{"compound": "free-standing (111) slab of polar orthorhombic (Pca21) ZrO₂ with 5 cation layers", "system": "polar axis c, with 1 × (Cl⁻ added on the positive face and H⁺ added on the negative face) per 46 Å² cell", "method": "one-shot HSE06 on r2SCAN+rVV10 orbitals and geometries", "remark": "not checked against measurements", "surface energy (mean of both faces, relative to the crystal and free HCl at 0 K) [J/m^2]": 0.84, "energy measured from the monoclinic (P21/c) bulk and a reservoir of free HCl at 0 K [meV per cation]": 303.8, "energy of the parent bulk crystal relative to the bulk monoclinic (P21/c) phase [meV per cation]": 62.4, "adsorption energy ΔE_ads of HCl on the bare slab, normalized per pair of surface charges added (negative if stabilizing) [eV]": -2.285}
{"compound": "m-HfO₂ (010) slab in vacuum (P21/c, 6 cation layers)", "system": "with 2 × (O replaced by 2 F) on each face per 26 Å² cell", "method": "one-shot HSE06 on r2SCAN+rVV10 orbitals and geometries", "remark": "not checked against measurements", "surface energy (mean of both faces, relative to the crystal and free HF and H2O at 0 K) [J/m^2]": -1.06, "excess energy over the bulk monoclinic (P21/c) polymorph and free HF and H₂O molecules at 0 K [meV per cation]": -289.9, "oxygen-to-fluorine substitution energy of the bare film per O replaced by 2 F (reactant HF, byproduct H₂O, negative if favorable) [eV]": -2.048, "change in ionization potential relative to the bare film (from the bulk VBM, averaged over both surfaces) [eV]": 0.83}
{"compound": "m-Hf₀.₅Zr₀.₅O₂ (001) slab in vacuum (P21/c, 6 cation layers)", "system": "Hf and Zr in alternate planes, at +3% biaxial strain, bare", "method": "HSE06 on r2SCAN+rVV10 geometries", "remark": "not checked against measurements", "surface energy (mean of both faces, relative to the equally strained crystal) [J/m^2]": 1.50, "energy relative to the unstrained bulk monoclinic (P21/c) phase [meV per cation]": 524.0, "E_rel of the parent bulk at equal strain (ref. unstrained bulk m-phase, P21/c) [meV per cation]": 85.1, "absolute electrostatic potential energy difference between the vacuum regions on either side of the slab [eV]": 0.01}
{"compound": "free-standing rutile (P42/mnm) TiO₂(100) slab with 5 cation layers", "system": "bare", "method": "PBEsol on r2SCAN+rVV10 geometries", "remark": "not checked against measurements", "surface energy (mean of both faces) [J/m^2]": 0.85, "absolute electrostatic potential energy difference between the vacuum regions on either side of the slab [eV]": 0.00}
{"compound": "(112̄0) slab in vacuum with 10 cation layers cleaved from bulk wurtzite ZnO (space group P6_3mc)", "system": "with 1 × (O replaced by 2 F) on each face per 29 Å² cell", "method": "r2SCAN on r2SCAN+rVV10 geometries", "remark": "not checked against measurements", "surface energy (mean of both faces, relative to the crystal and free HF and H2O at 0 K) [J/m^2]": 0.51, "energy relative to the bulk wurtzite (P63mc) phase and free HF and H2O at 0 K [meV per cation]": 92.8, "oxygen-to-fluorine substitution energy of the bare film per O replaced by 2 F (reactant HF, byproduct H₂O, negative if favorable) [eV]": -1.188, "absolute electrostatic potential energy difference between the vacuum regions on either side of the slab [eV]": 0.02}
{"compound": "CoSi2", "system": "(335) surface, fluorite structure, unreconstructed, terrace ending in a whole Si-Co-Si layer, vicinal to (111), third lowest-energy edge termination in PBEsol at midway chemical potentials, whose least coordinated atom is Co with 4 neighbours, with 1 fewer Si atom per period than the crystal and its terraces would have", "method": "LDA on rescaled PBEsol geometries", "remark": "not checked against measurements", "surface energy (chemical potentials midway between the pure elements' limits) [J/m^2]": 2.33}
{"compound": "isolated AlN(110) slab of 6 cation planes built from the B1 (Fm-3m) phase", "system": "bare", "method": "r2SCAN on r2SCAN+rVV10 geometries", "remark": "not checked against measurements", "surface energy (mean of both faces) [J/m^2]": 3.52, "ΔE vs. bulk WZ (P63mc) [meV per cation]": 1172.6, "energy of the crystal that it was cut from relative to the bulk wurtzite (P63mc) phase [meV per cation]": 331.0, "absolute electrostatic potential energy difference between the vacuum regions on either side of the slab [eV]": 0.01}